Calculated properties

At the DFT-PBE level, the (001) surface of RuO2 (space group P42/mnm) (6.2 Å film) (remark: doubtful: it includes the strain energy of another functional's geometry) shows a surface energy per unit area of 1.64 J/m².
According to DFT-PBEsol, hexagonal AgAl(11-20) surface (space group P-6m2) (thickness t = 5.8 Å) has a surface energy per unit area of 1.05 J/m².
According to revPBE, orthorhombic IrCo2(1 0 0) surface (space group Immm) (thickness t = 5.1 Å) (remark: doubtful: it includes the strain energy of another functional's geometry) has a surface energy per unit area of 2.70 J/m².
At the vdW-DF-cx level, orthorhombic ordered Ge0.5Si0.5O2(0 1 0) surface (space group Cmmm) (thickness t = 12.4 Å) shows a surface energy per unit area of 1.41 J/m².
According to EAM (force field), the (110) surface of Ru (space group Fm-3m) (5.3 Å film) has a surface energy per unit area of 2.91 J/m².
At the DFT-PBEsol level, antifluorite Mg2Sn(1 1 0) surface (thickness t = 4.8 Å) shows a surface energy per unit area of 0.62 J/m².
According to SevenNet-0+D3(BJ) (machine-learned potential), orthorhombic Mg2ZnO3(0 0 1) surface (space group Immm) (thickness t = 13.6 Å) has a surface energy per unit area of 2.50 J/m².
According to revPBE, bcc W(1 1 0) surface (thickness t = 6.8 Å) has a surface energy per unit area of 3.41 J/m². In experiments on W (Im-3m), the mean surface energy is 2.8 J/m² (crystal-vapor).
At the PET-OMAD-S (machine-learned potential) level, rhombohedral InGaAsBi(11-20) surface (space group R3m) (thickness t = 13.2 Å) shows a surface energy per unit area of 0.41 J/m².
According to DFT-PBEsol, orthorhombic FePtNi2(1 1 0) surface (space group Pmmm) (thickness t = 4.2 Å) has a surface energy per unit area of 2.05 J/m².
According to rigid-ion Morse (force field), tetragonal BaSrTiSnO6(1 0 0) surface (space group I-4) (thickness t = 8.5 Å) (remark: doubtful) has a surface energy per unit area of 1.74 J/m².
At the DFT-r2SCAN level, rhombohedral CsSbF6(11-20) surface (space group R-3) (thickness t = 3.8 Å) shows a surface energy per unit area of 0.12 J/m².
According to DFT-PBE, trigonal AuNiPdSn(11-20) surface (space group P3m1) (thickness t = 8.0 Å) (remark: doubtful: it includes the strain energy of another functional's geometry) has a surface energy per unit area of 0.92 J/m².
At the DFT-PBEsol level, trigonal GeSi4C(11-20) surface (space group P3m1) (thickness t = 5.5 Å) shows a surface energy per unit area of 1.06 J/m².
At the DFT-PBE level, delta-Al3Ni2(0001) surface (space group P-3m1) (thickness t = 19.6 Å) shows a surface energy per unit area of 1.67 J/m².
At the rev-vdW-DF2 level, orthorhombic Rb2PdTe2(1 0 0) surface (space group Immm) (thickness t = 4.0 Å) (remark: doubtful: it includes the strain energy of another functional's geometry) shows a surface energy per unit area of 0.49 J/m².
At the PW91 level, orthorhombic In2GaPAs2(1 0 0) surface (space group Imm2) (thickness t = 8.4 Å) (remark: doubtful: it includes the strain energy of another functional's geometry) shows a surface energy per unit area of 0.49 J/m².
At the LAK level, rhombohedral BaCP2(10-10) surface (space group R-3m) (thickness t = 9.0 Å) (remark: doubtful: it includes the strain energy of another functional's geometry) shows a surface energy per unit area of 0.13 J/m².
At the SevenNet-0 (machine-learned potential) level, bcc In(0 0 1) surface (thickness t = 13.3 Å) shows a surface energy per unit area of 0.29 J/m². Experimentally, In (phase not stated) has a mean surface energy of 0.674 J/m² (high temperature, printed temperature unit doubtful).
According to vdW-DF2, B20 NiSi(0 0 1) surface (space group P213) (thickness t = 8.9 Å) (remark: doubtful: it includes the strain energy of another functional's geometry) has a surface energy per unit area of 0.23 J/m².
According to DFT (LDA), rhombohedral LiInO2(11-20) surface (space group R-3m) (thickness t = 7.9 Å) (remark: doubtful: it includes the strain energy of another functional's geometry) has a surface energy per unit area of 1.59 J/m².
At the DFT (LDA) level, orthorhombic CoNiSi2(1 1 0) surface (space group Pmm2) (thickness t = 8.6 Å) (remark: doubtful: it includes the strain energy of another functional's geometry) shows a surface energy per unit area of 1.74 J/m².
According to DFT (LDA), rhombohedral Sn2CGe(11-20) surface (space group R3m) (thickness t = 7.8 Å) has a surface energy per unit area of 0.78 J/m².
According to MEAM (force field), cubic Mn(1 1 1) surface (space group Fm-3m) (thickness t = 14.2 Å) has a surface energy per unit area of 1.33 J/m².